First-principles data

| Compound | Functional | Remark | Result |
|---|---|---|---|
| titanium dioxide (101) [I4$_1$/amd]/gallium nitride (110) [F-43m] junction | r2SCAN+rVV10 | - | work of separation 0.83 J/m²; shortest distance across 1.92 Å; interface dipole 0.11 eV |
| calcium monosilicide–cadmium sulfide (0001) interface | r2SCAN meta-GGA | - | interface energy -1.11 J/m² |
| tungsten (110) on rhodium silicide (110) (FeSi structure) | r2SCAN+rVV10 | - | work of separation 4.07 J/m²; work of adhesion (at most twice the metal's surface energy) 4.07 J/m²; contact angle 88 degrees; spacing 1.91 Å |
| C2/m NbTe2(10-1) on Ia-3 Dy2O3(110) | r2SCAN+rVV10 | this method failed a lab check: work of separation | work of separation 0.52 J/m² |
| platinum dioxide/tin diselenide vdW heterojunction | r2SCAN+rVV10 with HSE06 band edges | this method failed a lab check: barrier for holes | hole barrier from the lower sheet into the upper 1.573 eV |
| LaRu$_2$ (111) [Fd-3m]/molybdenum disulfide (0001) [R3m] junction | r2SCAN+rVV10 | this method failed a lab check: work of separation | work of separation 1.33 J/m² |
| yttrium antimonide (100) [Fm-3m]/tin monoxide (001) [P4/nmm] junction | r2SCAN+rVV10 | - | shortest distance across 3.25 Å; interface dipole 0.10 eV |
| barium zinc fluoride (010) [Cmc2$_1$]/boron nitride (0001) [P6$_3$/mmc] junction | r2SCAN+rVV10 | - | work of separation 0.31 J/m²; shortest distance across 2.60 Å; interface dipole -0.01 eV |
| nickel antimonide–AlGaN$_2$ (10-10) interface | r2SCAN with HSE06 band edges | this method failed its lab check | electron barrier 2.23 eV; hole barrier 1.95 eV |
| In$_{0.375}$Al$_{0.625}$As$_{0.4375}$Sb$_{0.5625}$/AlGaSb (Al content 12.5%) interface (substrate: GaSb(001)) | HSE06 + spin-orbit coupling | - | electron barrier from the first layer into the second -0.037 eV; hole barrier from the first layer into the second -0.453 eV; theoretical first layer's gap 1.206 eV; theoretical second layer's gap 0.716 eV |
| erbium monosilicide–silicon (001) interface, with P segregated at the interface | r2SCAN meta-GGA | - | interface energy 0.78 J/m² |
| Al$_{0.8}$La$_{0.2}$O$_{1.5}$ gate dielectric on 4H-SiC | dielectric-dependent PBE0 | a learned potential made the glass | theoretical insulator gap 6.725 eV |
| TaRu (101) [P4/mmm]/Ba$_2$ZrO$_4$ (001) [I4/mmm] junction | r2SCAN+rVV10 | this method failed a lab check: work of separation | work of separation 1.67 J/m² |
| In(101) on LiF(110) (rock salt structure) | r2SCAN+rVV10 with HSE06 band edges | - | electron barrier 5.72 eV |
| tungsten carbide (10-10) [P-6m2]/strontium titanate (110) [Pm-3m] junction | r2SCAN+rVV10 | - | shortest distance across 1.41 Å; interface dipole 1.56 eV |
| ZnPdF$_6$ (01-12) [R-3]/cadmium cyanamide (01-12) [R-3m] interface | r2SCAN+rVV10 with HSE06 band edges | - | valence offset (film less substrate) -3.06 eV; conduction offset (film less substrate) -2.75 eV |
| Pmn21 Cu2HgSiSe4(010) on P63/mmc BaAgP(0001) | r2SCAN+rVV10 with HSE06 band edges | - | valence offset (film less substrate) -0.88 eV; conduction offset (film less substrate) -0.57 eV |
| trimolybdenum silicide (110) [Pm-3n]/aluminum arsenide (110) [F-43m] junction | r2SCAN+rVV10 | this method failed a lab check: work of separation | work of separation 3.02 J/m² |
| In0.0625Ga0.9375N/Al0.4375Ga0.5625N on GaN(0001) | HSE06 + spin-orbit coupling | - | electron barrier from the first layer into the second 0.668 eV; theoretical first layer's gap 2.962 eV; theoretical second layer's gap 4.003 eV |
| Fd-3m C(111) on Fm-3m CoSi2(111) | r2SCAN+rVV10 | this method missed its lab check | static permittivity of the film along the normal 5.92 |
| bismuth iridate (100) [Fd-3m]/polonium (100) [Pm-3m] junction | r2SCAN+rVV10 | - | work of separation 0.98 J/m²; shortest distance across 2.18 Å; contact potential -0.26 eV |
| tin (100) on Sc-terminated scandium diboride (11−21) (aluminium diboride structure) | r2SCAN+rVV10 | - | work of separation 1.80 J/m²; work of adhesion (at most twice the metal's surface energy) 1.19 J/m²; contact angle 0 degrees; spacing 2.02 Å |
| PtIn$_2$ (111) [Fm-3m]/barium fluoride (111) [Fm-3m] junction | r2SCAN+rVV10 | - | shortest distance across 2.37 Å; interface dipole 1.53 eV |
| ZrRu$_2$–cadmium sulfide (0001) interface | r2SCAN meta-GGA | - | interface energy -0.38 J/m² |